Crystal & Space group & Case & Method & Remark & Result \\
\hline
rhombohedral Ba4HfO6 & #167 & - & r²SCAN, of the electrons alone, at long wavelengths & - & refractive index 2.004; birefringence 0.051 \\
monoclinic ScNi3As2 & #12 & - & DFT (r2SCAN) & - & density 7.40 g/cm³; energy above competing phases 6 meV/atom; cohesive energy 4.64 eV/atom; states at Fermi level 0.52 per eV per atom \\
Co4ZnSi3 & R3 & - & DFT (r2SCAN) & - & magnetic moment 0.27 μB per atom \\
tetragonal Pb2InI5(114) & #140 & - & r²SCAN+rVV10 & - & surface energy 0.24 J/m² \\
pyrochlore lanthanum stannate & - & - & HSEsol & - & volume 13.6 Å³ per atom \\
Hf4TaRu5 & P4/mmm & - & DFT (r2SCAN) & - & shear modulus 99 GPa; Young's modulus 259 GPa \\
infinite-layer CaCuO2 & - & - & r²SCANh & - & theoretical least direct gap 2.40 eV; density 4.85 g/cm³; energy above competing phases 8 meV/atom \\
HfTi3O8 & P2/c & Pt on Ti's site & r²SCAN, against HSE06's band edges & - & defect's donor level, below the conduction-band bottom 3.20 eV; defect's acceptor level, above the valence-band top 3.20 eV; defect's deepest level, from the nearer band edge 1.24 eV \\
PbGe2I6 & R-3m & - & r²SCAN+rVV10 (on a learned potential's structures, which DFT didn't relax again where its forces were small, with any size correction from that potential's own relaxations) & here with no correction for the supercell's size & migration barrier for I by vacancies along the easiest path 0.66 eV \\
monoclinic AsTeSe & #12 & - & G0W0 with spin-orbit coupling & - & theoretical band gap 0.54 eV \\
rhombohedral CsEr6CI12 & #148 & - & DFT (r2SCAN) & - & formation energy -1.48 eV per atom \\
tetragonal MnPt6Sb & #123 & - & DFT (r2SCAN) & - & largest atomic moment 4.20 μB; magnetisation 0.00 T; size of the spin polarisation at Fermi level 0.00 %; lead of parallel spins over the best other order -8 meV per magnetic atom \\
SrSiO3 & Pm-3m & Rh on Si's site & r²SCAN, against HSE06's band edges & - & defect's donor level, below the conduction-band bottom 3.73 eV \\
Ti4Cu2In5 & P2/m & - & DFT (r2SCAN) & - & magnetic moment 0.00 μB per atom \\
Cu3Au-type Pt3In(111) & - & - & RPBE & - & adsorption energy of H by RPBE -0.46 eV; adsorption energy of CH3 by RPBE 0.79 eV; adsorption energy of H less that of CH3 by RPBE -1.25 eV \\
Hf11N12 & P-1 & - & r²SCAN+rVV10 & - & density 12.96 g/cm³; energy above competing phases -1 meV/atom; cohesive energy 7.69 eV/atom; states at Fermi level 0.21 per eV per atom \\